DFT results

Compound  Symmetry  System  observed  Method  Computed direct gap E_g,dir [eV]
GaSnSe3  P-31m  +1.5% biaxial strain in the (0001) plane  -  HISS  1.219
bcc SF₆  -  at 4 GPa  -  HSE06+D3  9.447
Mg₂BeZnS₄  R3m, rhombohedral  -  -  r2SCAN0  5.118
AgCd₂InS₄  I4̄2m, tetragonal  (001) biaxial strain, ε = -3%  -  DD-r2SCANH  2.131
Na4Be4AsP3  I4mm  at 6 GPa  -  r2SCAN+D4  1.974
B₄N₃P  Cm, monoclinic  -  -  evGW0@r2SCAN  2.216
moissanite-6H (SiC)  -  (0001) biaxial strain, ε = +1.6%  unstrained SiC (cubic, F-43m): smallest direct gap = 6.0 eV (300 K)  evGW0@PBEsol  4.137
Cs₄HgP₂  R3̄m, rhombohedral  -  -  GW (G₀W₀@r2SCAN)  1.887
Mg₃GeN₃  R3̄, rhombohedral  -  -  M11  7.303
Cd₂ZnO₃  Cc, monoclinic  at 5 GPa  -  r2SCAN50  4.409
SrAgO₂  C2/m, monoclinic  uniaxial strain ε = +1.2% along [001]  -  DFT (LDA)  0.869
AlP  P42/mnm  -  AlP (zincblende, F-43m): smallest direct gap = 3.62 eV (298 K)  evGW@r2SCAN  3.023